DFT results

cubic AlF3
functional: DFT-r2SCAN
field gradient Vzz (Al): 0.00 ×10²¹ V/m²
field gradient Vzz (F): 12.8 ×10²¹ V/m²
field gradient's asymmetry (F): 0.00

Zr5CoSn3 [P63/mcm, hexagonal]
functional: DFT-r2SCAN
field gradient Vzz (Co): -2.91 ×10²¹ V/m²
field gradient's asymmetry (Co): 0.00
quadrupole coupling size (Co): 29.5 MHz
highest NQR line (Co): 6.33 MHz
field gradient Vzz (Sn): -11.4 ×10²¹ V/m²
field gradient's asymmetry (Sn): 0.77

Sr2Ge [P63/mmc, hexagonal]
functional: DFT-r2SCAN
field gradient Vzz (Ge): 4.39 ×10²¹ V/m²
field gradient's asymmetry (Ge): 0.00
quadrupole coupling size (Ge): 20.8 MHz
highest NQR line (Ge): 3.47 MHz

C8H6N6NiZn [C2/c, monoclinic]
functional: r²SCAN+rVV10
field gradient Vzz (Zn): -4.57 ×10²¹ V/m²
field gradient's asymmetry (Zn): 0.27
quadrupole coupling size (Zn): 13.5 MHz
highest NQR line (Zn): 3.99 MHz
field gradient Vzz (Ni): -7.77 ×10²¹ V/m²
field gradient's asymmetry (Ni): 0.06

Ti3Rh4Au [P4/mmm, tetragonal]
functional: DFT-r2SCAN
field gradient Vzz (Rh): 4.24 ×10²¹ V/m²
field gradient's asymmetry (Rh): 0.36

Mg5TiRh6 [Cmmm, orthorhombic]
functional: DFT-r2SCAN
field gradient Vzz (Ti): 0.33 ×10²¹ V/m²
field gradient's asymmetry (Ti): 0.32
quadrupole coupling size (Ti): 1.98 MHz
highest NQR line (Ti): 0.420 MHz

MnNi12Zn3 [P4/mmm, tetragonal]
functional: DFT-r2SCAN
field gradient Vzz (Mn): -0.30 ×10²¹ V/m²
field gradient's asymmetry (Mn): 0.00
quadrupole coupling size (Mn): 2.41 MHz
highest NQR line (Mn): 0.724 MHz

ScZrTiIn [P4/nmm, tetragonal]
functional: DFT-r2SCAN
field gradient Vzz (In): 6.71 ×10²¹ V/m²
field gradient's asymmetry (In): 0.04
quadrupole coupling size (In): 125 MHz
highest NQR line (In): 20.9 MHz

Li2NbO3 [C2/m, monoclinic]
functional: DFT-r2SCAN
field gradient Vzz (Nb): -2.05 ×10²¹ V/m²
field gradient's asymmetry (Nb): 0.45
quadrupole coupling size (Nb): 15.9 MHz
highest NQR line (Nb): 2.60 MHz

ScPd8Ag2 [C2/m]
functional: DFT-r2SCAN
field gradient Vzz (Sc): 0.36 ×10²¹ V/m²
field gradient's asymmetry (Sc): 0.02
quadrupole coupling size (Sc): 1.92 MHz
highest NQR line (Sc): 0.412 MHz
field gradient Vzz (Ag): -0.93 ×10²¹ V/m²
field gradient's asymmetry (Ag): 0.37

Ti3TaZn [C2/m, monoclinic]
functional: DFT-r2SCAN
field gradient Vzz (Ta): -10.3 ×10²¹ V/m²
field gradient's asymmetry (Ta): 0.93
quadrupole coupling size (Ta): 787 MHz
highest NQR line (Ta): 153 MHz
field gradient Vzz (Zn): -1.95 ×10²¹ V/m²
field gradient's asymmetry (Zn): 0.77

CaZnOS [Cmc21, orthorhombic]
functional: DFT-r2SCAN
field gradient Vzz (Ca): -3.48 ×10²¹ V/m²
field gradient's asymmetry (Ca): 0.71
quadrupole coupling size (Ca): 3.44 MHz
highest NQR line (Ca): 0.698 MHz
field gradient Vzz (Zn): -5.81 ×10²¹ V/m²
field gradient's asymmetry (Zn): 0.48

YMg14Al [Amm2, orthorhombic]
functional: DFT-r2SCAN
field gradient Vzz (Y): 3.60 ×10²¹ V/m²
field gradient's asymmetry (Y): 0.72
field gradient Vzz (Al): -2.79 ×10²¹ V/m²
field gradient's asymmetry (Al): 0.06
quadrupole coupling size (Al): 9.87 MHz
highest NQR line (Al): 2.96 MHz

CdAt2 [P-3m1, trigonal]
functional: r²SCAN+rVV10
field gradient Vzz (Cd): -0.26 ×10²¹ V/m²
field gradient's asymmetry (Cd): 0.00
field gradient Vzz (At): -5.94 ×10²¹ V/m²
field gradient's asymmetry (At): 0.00

Mg3Pt12Al [P4/mmm, tetragonal]
functional: DFT-r2SCAN
field gradient Vzz (Al): -0.25 ×10²¹ V/m²
field gradient's asymmetry (Al): 0.00
quadrupole coupling size (Al): 0.903 MHz
highest NQR line (Al): 0.271 MHz

PuNi4Au [F-43m, cubic]
functional: DFT-r2SCAN
field gradient Vzz (Ni): -2.35 ×10²¹ V/m²
field gradient's asymmetry (Ni): 0.03
quadrupole coupling size (Ni): 9.21 MHz
highest NQR line (Ni): 4.61 MHz